Simulation summary

PBEsol gives a freestanding 4 nm (111) film of Co (#225) (20-atomic-layer-thick film) (remark: a lower magnetic state may have been missed) a largest atomic magnetic moment of 1.70 μB, a lowest atomic magnetic moment (negative if opposed to the largest) of 1.60 μB and a net sum of the atomic magnetic moments (per 20-atom cell) of 32.26 μB.
HSE06 on r²SCAN geometries predicts that an In atom (bonded to 6 O at 2.12 to 2.38 Å) in amorphous In-Ga oxide (In:Ga = 1:2) (defect-free, quenched sample 3) (remark: such values missed their lab check, which had only other elements; a learned potential made the glass; the sign means little, as η is near 1) has a quadrupole coupling C_Q of ¹¹⁵In of 150 MHz.
BEEF-vdW on rescaled rev-vdW-DF2 geometries gives Rh in place of one Pd atom in the top plane of the Pd(100) surface (remark: the same calculation in rev-vdW-DF2 missed its lab check on pure metals) a substitution energy (Rh taken from solid Rh, Pd returned to solid Pd) of 0.64 eV and a segregation energy (from the like site 3.9 Å deep, negative if this site is favored) of 0.37 eV.
r²SCAN gives the tantalum interstitial (Ta(i)) in GaN (total magnetic moment 1 μB for q = +4 and 0 μB for q = +3, metastable configuration at q = +4) (remark: the same atoms are lower as another defect; an unsure charge correction) a mass-weighted displacement ΔQ between the charge states (+4/+3) of 2.52 amu^½ Å and a largest displacement of an atom between the charge states (+4/+3) of 0.14 Å.
r²SCAN gives a near-interface hydrogen interstitial in a-Al2O3/bixbyite-In2O3(001) (interface 2, 2.6 Å deep in bixbyite In2O3, binds 1 O when in charge state +1 and 1 In when in charge state -1) (remark: one site in one model; the same calculation in HSE06 missed its lab check) an effective correlation energy U (charge 0) of -2.98 eV.
r²SCAN gives the 105 O atoms in amorphous 10:1:1 indium-gallium-zinc oxide (defect-free quenched configuration #5) (remark: not checked against measurements; a learned potential made the glass) a mean initial-state O 1s binding-energy shift (of the 12 bonded to 2 In and 1 Ga, relative to the mean of all) of 0.03 eV, a mean initial-state O 1s binding-energy shift (of the 3 bonded to 2 In, 1 Ga and 1 Zn, relative to the mean of all) of 0.32 eV, a mean initial-state O 1s binding-energy shift (of the 3 bonded to 2 In and 1 Zn, relative to the mean of all) of -0.47 eV, a mean initial-state O 1s binding-energy shift (of the 24 bonded to 3 In, relative to the mean of all) of -0.30 eV, a mean initial-state O 1s binding-energy shift (of the 9 bonded to 3 In and 1 Ga, relative to the mean of all) of 0.32 eV and a mean initial-state O 1s binding-energy shift (of the 15 bonded to 3 In and 1 Zn, relative to the mean of all) of 0.06 eV.
r²SCAN+rVV10 gives the polar Pca2₁ phase of ZrO2 with 6.25 cat.% Lu and compensating vacancies on 1.56% of O sites (Zr30Lu2O63 SQS (one configuration), (001) film strained biaxially by +2%, collective polarization reversal with role reversal of polar and spacer layers) a volume per cation site (at the transition state) of 35.34 Å³ and a calculated band gap (at the transition state) of 3.85 eV.
rev-vdW-DF2 predicts that Ni(CH3N(CH3)CH2C(CH3)O) adsorbed on Al-terminated NiAl(100) has a net Bader charge on the adsorbate of -2.71 e, a work function change on adsorption (one adsorbate per 1.0 nm²) of -0.70 eV and a highest harmonic wavenumber of the adsorbate of 3067 cm-1.
HISS + transition-state theory with a kT/h prefactor predicts that a Si dangling bond with two Si and one O back-bonds near the SiO2/Si(001) interface (model 3) (0.7 Å into the Si from interface 2, total charge 0, reaction: Si-H + H′2 → Si-H′ + HH′) (remark: one path at one site in one model; the same calculation in HSE06 missed its lab check) has a log10 of the zero-point-corrected forward rate per second (at 125 °C) of -7.1 and a log10 of the zero-point-corrected forward rate per second (at 400 °C) of 1.3.
PBE0-D3(BJ) on r²SCAN+rVV10 geometries predicts that the reaction Si-C + HBr → Si-Br + H-C of one molecule with one Si-C bond in OSG (SiCOH) with a Si-CH2-Si to Si-O-Si ratio of 1:3 (Si32C16O48H32 cell) (one site picked for a low-lying TS, d(Si–C) = 1.87 Å, attacked Si bound to 2 O + 2 C, leaving C to 2 H + 2 Si, ∠Si–C–X = 108°, 108°, 120°) (remark: not checked against measurements; the glass is a bond-switching model) has an energy of the molecule beside the bond before it reacts (relative to the free gas and the empty glass) of -0.20 eV.
r²SCAN+rVV10 on rescaled r²SCAN geometries predicts that I bound to the Ta vacancy in TaN (#187) (6 N and 8 Ta around the iodine atom) (remark: not checked against measurements; the small cell strains the interstitial, raising its energy) has a binding energy of interstitial I to the vacancy (positive if they attract, without zero-point energy) of 10.78 eV and a binding energy of interstitial I to the vacancy (positive if they attract, with zero-point energy from r2SCAN) of 10.80 eV.
optB88-vdW//rev-vdW-DF2 predicts that the H-transfer step from adsorbed CH3CH2CH3 to the Pt(111) surface, CH3CH2CH3* → CH3CH2CH2* + H* (remark: not checked against measurements) has a reaction energy (each species adsorbed separately) of -0.02 eV.
optB88-vdW//rev-vdW-DF2 predicts that HCHO* → CH2* + O* on Rh(111) precovered with 3.0 CH2CHCH2/nm² (slab area 1.01 × 10⁻¹⁴ cm² per cell) (remark: not checked against measurements) has a reaction energy (each species adsorbed separately) of -0.09 eV.
r²SCAN gives a Zn atom (bonded to 4 O; 3.41 Å from the defect) at interstitial H (charge -1; as a hydroxyl; nearest metals Ga at 2.6 Å, Ga at 2.7 Å, In at 2.7 Å, In at 2.8 Å and In at 3.2 Å) in amorphous 3:1:1 indium-gallium-zinc oxide (remark: such values missed their lab check; a learned potential made the glass; metals trap two of the electrons, and in HSE06 such forms are almost never as stable as charge +1) a quadrupole coupling C_Q of ⁶⁷Zn of 38.9 MHz and a field-gradient asymmetry η of 0.28.
r²SCAN gives a germanium–hydrogen defect pair (Ge(Si)–H(i)) in alpha-quartz SiO2 (#154) (net magnetization 1 μB (q = 0), 0 μB (q = -1)) (remark: it has rearranged away from the named sites; one charge is never the lowest (negative U)) a mass-weighted displacement ΔQ between the charge states (0/-1) of 5.29 amu^½ Å and a largest displacement of an atom between the charge states (0/-1) of 0.44 Å.
CCSD(T)//ωB97X-D3(BJ) gives the bimolecular gas-phase exchange Sc(CH3)2Cl + Al(CH3)3 → Sc(CH3)3 + Al(CH3)2Cl (remark: not checked against measurements) a reaction enthalpy at 298 K of 65.7 kJ/mol.
RPBE//rev-vdW-DF2 predicts that the reaction Ni(tmeda)Cl2(g) + 3 SiH4(g) → NiSi2(s) + tmeda(g) + SiCl2(g) + 6 H2(g) (tmeda: tetramethylethylenediamine) (remark: this method missed its lab check, putting depositions too far uphill) has an electronic reaction energy of -0.72 eV, a reaction free energy with each gas at 1 bar (200 °C) of -3.43 eV, a reaction free energy with each gas at 1 bar (300 °C) of -3.92 eV and a reaction free energy with each gas at 1 bar (400 °C) of -4.43 eV.
HSE06 predicts that As_Ga in the vicinity of the Al2O3/GaAs(001) (As-terminated) interface (depth 2.5 Å in GaAs from interface 2, the lower (001) GaAs face, As-terminated, in contact with Al2O3, bonded to 4 As) (remark: one site in one model; this method missed its lab check) has an effective correlation energy U (charge +1) of 0.00 eV.
HSE06-D3(BJ) on r²SCAN+rVV10 geometries predicts that antiparallel 2L MgI2 at the AbC AcB → AbC BaC sliding midpoint (stacking sequence read from the bottom up, capital letters denote anions) (remark: not checked against measurements; sensitive to the layer spacing, which this method didn't relax) has an energy relative to AbC AcB stacking of 20.77 meV per unit cell.
r²SCAN ΔSCF on r²SCAN+rVV10 geometries gives a C atom (bonded to 3 H and Si, and to Ta of the surface) of intact adsorbed SiMe3(NHSiMe3) on clean Ta(110) surface (surface coverage 0.81 nm⁻²) (remark: its lab check passed, but had no case like this) a core-level C 1s binding energy (from the Fermi level, calibrated to one measured line) of 284.03 eV.
rev-vdW-DF2 predicts that MoBr4 on Si-terminated tetragonal MoSi2(112) with 4.0 N(CH3)2 nm⁻² preadsorbed (slab area 1.24 × 10⁻¹⁴ cm² per cell) (remark: this method missed its lab check on clean surfaces; an adsorbed state may be short-lived) has an adsorption energy (negative if bound) of -0.53 eV.
RPBE on r²SCAN geometries gives Bi migration by the vacancy mechanism in MoP (P-6m2) (on P's site, paired with a vacancy of P) (remark: the same calculation in r2SCAN missed its lab check) an activation energy of diffusion at a fixed vacancy concentration of 2.27 eV.
LAK on r²SCAN geometries predicts that an O vacancy holding one H (charge 0; as H on metal; the missing O was bonded to 2 In and 2 Zn; nearest metals In at 1.7 Å, In at 2.1 Å, Zn at 2.5 Å, Zn at 2.7 Å and Zn at 2.9 Å) in amorphous 5:1:6 indium-gallium-zinc oxide (remark: not checked against measurements; a learned potential made the glass; it may ionize in a larger cell; this form is never the stable one in HSE06) has a standard deviation of the whole ESR pattern from In, Ga and H hyperfine splittings of 466.0 mT, a standard deviation of the whole ESR pattern from In, Ga and H hyperfine splittings (without the nucleus that adds most) of 31.7 mT and a participation ratio of the spin (as a share of a cell of about 160 atoms) of 0.039.
r²SCAN+rVV10 gives the band of the symmetric N-H stretch of weakly hydrogen-bonded NH2 bonded to Hf and Si (the higher in wavenumber of 2 such; one mode per cell) at the reacting site before the step N-HfCl(NH2)2* + NH3 → N-Hf(NH2)3* + HCl (earlier: HfCl4 binds at N-H and loses Cl as HCl, then NH3 replaces the grafted group's Cl with NH2, releasing HCl (twice)) on β-Si3N4(0001) with 6.0 NH2/nm² and 6.0 NH/nm² (computational cell 1.5 nm² in area) a mean length of the stretching bonds of 1.011 Å, a Cartesian force constant between the bond's two atoms (along the bond) of 41.8 eV/Å² and a hydrogen-bond length from H to N of 2.42 Å.
HSE06 predicts that a boron–oxygen defect pair (B(Ge)–O(i)) in Ge (at the experimental lattice parameters, q = -1, point group C1, nearly Cs) has a bond length O-B (at the defect, 64-site cell, one k-point) of 1.368 Å.
rev-vdW-DF2 gives the reaction SiH2Cl2* → SiH2Cl* + Cl* on Ru/Si-terminated CsCl-type RuSi(110) precovered with 12.3 O per nm² (slab area 0.97 × 10⁻¹⁴ cm² per cell) (remark: this method missed its lab check on clean surfaces' barriers; the layer has a lower arrangement that the search missed; the surface itself rearranges; the layer rearranges into a higher form than its reference, and a lower one may exist; the search may have missed a lower arrangement of the layer; may include a further rebuilding of the surface; only an estimate, as no saddle converged; it binds differently on the clean surface) an energy of the transition state less that on the clean surface, both relative to the gas of 2.41 eV.
r²SCAN+rVV10 on rescaled rev-vdW-DF2 geometries predicts that Ag in place of one Ru atom in the top plane of the Ru(10-11) surface (remark: the same calculation in rev-vdW-DF2 missed its lab check on pure metals) has a substitution energy (Ag taken from solid Ag, Ru returned to solid Ru) of -0.01 eV and a segregation energy (from the like site 4.4 Å deep, negative if this site is favored) of -1.86 eV.
harmonic transition-state theory on RPBE//rev-vdW-DF2 predicts that SiICH3* ⟶ SiCH3* + I* on the Si-terminated ZrSi2(021) surface (c < a < b) has a log10 of the forward rate constant in s⁻¹ (200 °C) of 10.2, a log10 of the forward rate constant in s⁻¹ (300 °C) of 10.6, a log10 of the forward rate constant in s⁻¹ (400 °C) of 10.9 and a log10 of the backward rate constant in s⁻¹ (300 °C, per site at unit coverages) of 3.0.
ωB97M-V/SMD//B3LYP-D4 gives the reaction of H2SO4 with Sn(OH)3–OSn(OH)3 (model compound for SnO2) that cleaves the Sn–O linkage in aqueous solution (with 3 extra waters treated explicitly, 1 mol L⁻¹ preassembled etchant, metal first coordinates the incoming group) (remark: this method missed its lab check; includes the metal's uptake of water; the metal may hold too few waters; forms with a further bridge, which can be much lower, were left out) a Gibbs energy of the product complex relative to the separated reactants (25 °C) of -103.2 kJ/mol.
rev-vdW-DF2 predicts that the reaction SiH2Cl2* → SiHCl2* + H* on Co/Si-terminated CoSi(100) precovered with 1.9 (Cp) per nm² (1.56 nm² cell) (remark: this method missed its lab check on clean surfaces' barriers) has an activation barrier from the adsorbed reactant of 0.26 eV, a reverse activation barrier from the separately adsorbed products of 0.26 eV and an energy of the transition state relative to the gas-phase reactant of -1.61 eV.
r²SCAN ΔSCF on r²SCAN+rVV10 geometries predicts that a surface O atom (bonded to H and 2 Zn; 0.2 Å above the adsorbate-free surface's top heavy atom; one of 2 alike) beside intact adsorbed pyridine on hydroxylated (0001) surface of wurtzite ZnO with 5.6 bridging OH groups per nm² (surface coverage 0.92 nm⁻²) (remark: the slab has an unscreened polarization field; a bond of the surface opens) has a final-state (screening) part of the O 1s shift (relative to the substrate's own line) of 1.04 eV.
BEEF-vdW on rev-vdW-DF2 geometries gives an ordered monolayer of the thiol C8H18S (R-SH → RS* + H*, R = octyl, H* on a surface anion) on bare RuO2(110) (3.4 molecules per nm², 2 per cell) (remark: not checked against measurements; r2SCAN+rVV10's magnetism here may be an artefact; without spin, though the layer may be magnetic) a reaction energy per molecule (from the uncoated surface and the gas, negative if favourable) of -2.05 eV.